Calculated properties

| Crystal | Symmetry | System | Functional | Remark | Result | expt. |
|---|---|---|---|---|---|---|
| AgP3O8 | C2/m | - | MACE-MPA-0 (machine-learned potential) | - | atomic volume 13.3 A^3/atom | - |
| In6NSb2PAs2 | Cm, monoclinic | -1.2% biaxial strain in the (001) plane | DFT (PBEsol) | - | mean density of states in a window of roughly ±0.4 eV centred on E_F 0.153 states/eV per atom; strain energy per atom 1.955 meV/atom; direction-averaged in-plane stress σ_ip (positive for tension) -0.958 GPa | - |
| ordered Mg0.5Cd0.25Zn0.25S | P3m1, trigonal | +2.4% biaxial strain in the (0001) plane | evGW@r2SCAN | - | computed smallest valence-to-conduction band gap at the same k-point 3.719 eV | - |
| HgAg2Br2I2 | P1, triclinic | - | DFT (r2SCAN) | - | formation energy per atom -0.53 eV atom⁻¹ | - |
| WO3 | P4/nmm, tetragonal | +2.25% shear strain between [100] and [001] | DFT (PBEsol) | doubtful | average electron effective mass 0.24 mₑ | unstrained WO3 (P21/c): electron mass = 0.9 m_e (298 K, approximate value) |
| Cr3Cu2SbSe8 | R-3m, rhombohedral | spins up-up-down | OFR2 | - | largest local spin magnetic moment μ_spin 2.850 μ_B; ΔE relative to the FM-initialised state 34.09 meV per Cr atom | - |
| In2GeS4 | I-4m2, tetragonal | - | DFT (r2SCAN) | - | atomic volume 21.6 A^3/atom | - |
| Rh4MoAl5 | P4/mmm, tetragonal | - | DFT (PBEsol) | - | net magnetic moment μ 0.06 μ_B/atom | - |